DFT results

* clean CoSi2(111) surface with Si–Co–Si trilayer termination, O atom (in C2CoNO3; bonded to C; one of 2 alike) of reacted Co(CO)3(NO) (split into C2CoNO3 (on Co and Si) and CO (on Co)), coverage 0.91 per nm²: RPBE ΔSCF on r²SCAN+rVV10 geometries (remark: its lab check passed, but had no case like this; other products may be lower) O 1s BE (vs. EF, one-point calibration to experiment) 532.62 eV
* pristine Mo(110), reaction MoO2Cl2 → MoO2Cl* + Cl* at a full inhibitor layer of isopropanol (bound by iPrOH → C3H7O* + ½ H2; 3.9 per nm²), less one molecule per cell,, 1.54 nm² cell, gas at 10 Pa: transition-state theory on r²SCAN+rVV10 (remark: not checked against measurements; an upper limit; with estimated vibrations) log10 of the net turnover frequency in s⁻¹ at 250 °C, neglecting competing reactions 4.2, log10 of the net turnover frequency in s⁻¹ at 400 °C, neglecting competing reactions 4.2, log10 of the net turnover frequency in s⁻¹ at 550 °C, neglecting competing reactions 4.1
* superlattice of alternating (110) layers of perovskite SrTiO3 and CaTiO3, 1 and 1 cation planes in turn, stress-free, space group P42mc: r²SCAN+rVV10 (remark: not checked against measurements) effective coordination number (ECN) of calcium 7.6, largest deviation of Ca from its ideal lattice site 0.45 Å, average distance from Ti to its bonded neighbors 1.942 Å, minimum bond length around Ti 1.839 Å, effective coordination number (ECN) of titanium 5.6, largest deviation of Ti from its ideal lattice site 0.15 Å
* gas-phase ligand exchange between MoO2Br2 and AlH(CH3)2 to form MoH(O)2Br and Al(CH3)2Br: PBE0-D3(BJ)//ωB97X-D3(BJ) (remark: not checked against measurements) reaction enthalpy ΔHr (298 K) -35.1 kJ/mol
* polar orthorhombic (Pca21) ZrO2 with La on 6.25% of the cation sites and compensating vacancies on 1.56% of the O sites, (001) film at +3% biaxial strain, one quasi-random Zr30La2O63 cell: DFT (PBEsol) (remark: not checked against measurements) average clamped static dielectric constant 32.4, κ along the surface normal of the film (static, fixed strain) 34.1, orientationally averaged ε∞ 5.42, static dielectric constant for E ∥ a (long axis), clamped cell 24.7, static dielectric constant along b at fixed strain 38.3, εc at fixed strain (static, polar axis) 34.1
* a-SiO2 with an OH site density of 4.1 sites/nm², MoCl5 adsorbed on a full inhibitor layer of 2,2,6,6-tetramethyl-3,5-heptanedione (enol) (bound by Hthd + OH* → C11H19O2* + H2O; 1.4 per nm²), less one molecule per cell,, 1.45 nm² cell, gas at 10 Pa: transition-state theory on optB88-vdW//r²SCAN+rVV10 (remark: not checked against measurements; one patch of a glass that a learned potential made; the slab has a lower form; with estimated vibrations) log10 θ_mol,eq (fractional, non-reactive) at 400 °C -3.8
* an adlayer of CH3CH(CH2)CH3 on Al-terminated Al3Ti(110), 1.4 nm² cell: rev-vdW-DF2 (remark: not checked against measurements; at best metastable in rev-vdW-DF2; may be far too high, as forms that rebuild the surface were set aside) mean reaction energy per adsorbate for forming the adlayer from CH4(g) and H2(g), at 6.4 nm⁻² 3.22 eV
* NH-terminated TiN(111) (a full NH monolayer on the sites of the next N layer), reaction N-H* + MoO2Cl2 → N-MoOCl2(OH)*, 0.93 nm² cell: RPBE//r²SCAN+rVV10 (remark: r2SCAN+rVV10 missed its lab check on barriers; crowded by its periodic images; the adsorbed molecule is an ion) Ea from the adsorbed state 0.92 eV
* the Ta vacancy on Si/Ta-terminated C40 TaSi2(11-20), ideal cut, lowest-energy termination: PBEsol + transition-state theory with r²SCAN vibrations (remark: the same calculation in r2SCAN missed its lab check on pure metals' adatoms; a lower path may exist; a lower form of the defect may exist; this ideal face wouldn't be stable in equilibrium) decimal logarithm of the defect diffusivity in cm²/s for surface migration along [001] at 300 °C -35.9
* aqueous etch step in which HF plus H3O⁺ breaks the Si-O bond of Si(OH)2F-OH, 3 further explicit waters, etchant at 1 mol/L, its parts already together, associative path: PBE0-D3(BJ)/SMD//B3LYP-D4 (remark: this method missed its lab check) Gibbs energy of activation at 25 °C taken as the largest increase from the reactants or any preceding minimum 48.9 kJ/mol, log₁₀(k_TST/s⁻¹) per bond (25 °C, [preassociated etchant] = 1 M) 4.2
* CH2* → CH* + H* on Ru(10-11): rev-vdW-DF2 (remark: this method missed its lab check) forward barrier Ea,fwd, referenced to the adsorbed reactant 0.11 eV
* amorphous InGaZnO4 (cooled at 270 K/ps), O atom (bonded to 3 In and 1 Ga; 2.52 Å from the defect) at an O vacancy holding one H (charge +1; as H on metal; the missing O was bonded to 2 In, 1 Ga and 1 Zn; nearest metals In at 2.0 Å, Zn at 2.2 Å, In at 2.8 Å, Ga at 3.3 Å and Ga at 3.5 Å): DFT (r2SCAN) (remark: such values missed their lab check; a learned potential made the glass; includes a lasting rearrangement of the glass) C_Q (e²qQ/h) of ¹⁷O -2.25 MHz, quadrupolar asymmetry parameter ηQ 0.76
* gas-phase reaction Si(NHMe)4 → SiH(NHMe)3 + HN=CH2: r²SCAN-D4//PBE0-D3(BJ) (remark: not checked against measurements) ΔrH(298 K) 184.3 kJ/mol
* amorphous HfO2 with 6.7 OH per nm², reaction Ru(tmm)(CO)3 → Ru(tmm)(CO)2* + CO (Ru(tmm)(CO)3 = tricarbonyl(trimethylenemethane)ruthenium) at a full inhibitor layer of trimethoxy(propyl)silane (bound by Si(nPr)(OMe)3 + H* → SiC5H13O2* + CH4O; 2.5 per nm²), less one molecule per cell,, 1.19 nm² cell, gas at 10 Pa: transition-state theory on r²SCAN+rVV10 (remark: not checked against measurements; one patch of a glass that a learned potential made; with estimated vibrations) log10(ν / s⁻¹) of the reaction out of the adsorbed state at 250 °C 13.2, log10 of the rate constant from the adsorbed state in s⁻¹ at 250 °C -6.2
* amorphous gallium-zinc oxide (1:2 Ga:Zn), Zn atom (neighbours O at 1.85, 1.87 and 2.05 Å; H at 1.81 Å; nearest metal Zn at 2.91 Å; 1.81 Å from the defect) at interstitial H (charge 0; as H on metal; nearest metals Zn at 1.8 Å, Zn at 1.8 Å, Zn at 2.0 Å, Zn at 2.6 Å and Ga at 2.8 Å): LAK on r²SCAN geometries (remark: a learned potential made the glass; the structure isn't a minimum in HSE06; the isotropic part lacks core polarization; this form is never the stable one in HSE06) zinc-67 isotropic hyperfine constant -29.2 MHz, smallest-magnitude ⁶⁷Zn A-tensor principal component -18.5 MHz, principal value of A(⁶⁷Zn) with the second-largest magnitude -28.0 MHz, principal ⁶⁷Zn hyperfine coupling constant of largest magnitude -41.0 MHz
* gaseous Zn(acac), name: (acetylacetonato)zinc: ωB97M-V without VV10//ωB97X-D3(BJ) (remark: not checked against measurements) mean static electronic polarisability 15.7 Å³